Mn5Si3-type Si3Y5, Na(Y) center (15-fold site), site fraction 1/20
functional: DFT (r2SCAN)
density of states within about 0.4 eV of the Fermi level: 0.556 states/eV per atom

GaInSSe [Pmn21]
functional: DFT (PBEsol)
formation energy: -0.51 eV/atom

Sr2Cu3NiAs4 [P-4m2], neutral As vacancy (site 2 of 3), 30-atom cell, from the pure elements
functional: DFT (r2SCAN)
formation energy: 0.58 eV

AgCu2Ni(100) [I4/mmm], film thickness 5.6 Å
functional: TM
remark: doubtful: it includes the strain energy of another functional's geometry
surface energy: 2.00 J/m2

Ba4HfO12RuSn2 [R-3m]
functional: MACE-MPA-0 (machine-learned potential)
highest zone-centre vibration of the computed cell: 781.3 cm⁻¹
energy of mixing from Ba4HfRu3O12 and Ba4HfSn3O12 in the R-3m structure: -7.315 meV/atom

Cl4Mg4SeTe [C2/m]
functional: DFT-LDA
volume: 21.9 Å³/atom

AuMg4PdPt2 [R-3m]
functional: TM
density of states within about 0.4 eV of the Fermi level: 0.338 states/eV per atom

MoSSe [R3m], sheet, 4 layers
functional: optB88-vdW
cleavage energy: 0.42 J/m2

Co4Ir3(11-20) [R-3m], film thickness 6.6 Å
functional: DFT (PBEsol)
magnetic moment: 1.07 μB/atom

CuInSeS [P1]
functional: hybrid DFT (HSE06)
volume: 23.2 Å³/atom

ZrAuZn2 [F-43m], (110) surface, 4.5 Å film
functional: DFT (r2SCAN)
work function: 4.28 eV

CaLa2P(11-20) [R-3m], film thickness 8.0 Å
functional: hybrid DFT (HSE06)
density of states within about 0.2 eV of the Fermi level: 0.856 states/eV per atom

ClCoHO(11-20) [P63mc], film thickness 8.2 Å
functional: hybrid DFT (HSE06)
magnetic moment: 0.75 μB/atom

GeHfO8Ti2 [Cm], In(Ti) center (5-fold site), site fraction 1/6
functional: hybrid DFT (HSE06)
computed widest gap near the Fermi level: 2.934 eV
computed gap between filled and empty levels: 2.934 eV
net spin moment of the cell: 1 μB
largest spin moment on one atom: 0.858 μB

Y2Al3Si2 [C2/m], (100) surface, 19.8 Å film
functional: r²SCAN+D3(BJ)
surface energy: 1.55 J/m2

In3Al3As2Sb4 [Cm]
functional: MACE-MPA-0 (machine-learned potential)
formation energy: -0.16 eV/atom